As12 Be8 P4 Sn7 Zr1(011) slab in P1 | r2SCAN (remark: perhaps lowered by a distortion) | surface energy 0.9 J/m2
Al1 Fe1 Mn1(21-30) slab in P6_3/mmc | r2SCAN (remark: perhaps lowered by a distortion) | surface energy 2.0 J/m2
B36 Sc17 Te1(10-14) slab in R-3m | r2SCAN | surface energy 2.6 J/m2
Y7V8MoO32 in C2, (010) surface | r2SCAN | surface energy 0.7 J/m2